compound; space group; system; method; theoretical direct band gap [eV]
Au2Tl2I3Br5; P1, no. 1; -1.5% isotropic strain within the (001) plane; DFT (LDA); 0.357
KLi2Sb; R-3m, no. 166; -; hybrid DFT (HSE06); 1.171
InGa5Sb6; R3, no. 146; -; r²SCAN0; 1.332
MgZrIrTl; F-43m; on the lattice of MgZrIrAl; DD-RSH-CAM; 1.722